Calculated properties

compound	symmetry	system	method	remark	Cr-N bond length (most elongated bond of this type) under a tensile strain of 0% [Å]	Cr-N bond length (most elongated bond of this type) under a tensile strain of 1% [Å]	Cr-N bond length (most elongated bond of this type) under a tensile strain of 2.5% [Å]	Cr-N bond length (most elongated bond of this type) under a tensile strain of 5% [Å]	Cr-N bond length (most elongated bond of this type) under a tensile strain of 6.2% [Å]	Cr-N bond length (most elongated bond of this type) under a tensile strain of 7% [Å]
TiN	Fm-3m	ordered alloy with Cr on 1 of 8 Ti sites, neutral Ti7CrN8 cell of symmetry Fm-3m, in tension along [100], other stresses relaxed	DFT (r2SCAN)	the magnetic moment jumps along the path	2.093	2.113	2.143	2.195	2.229	2.254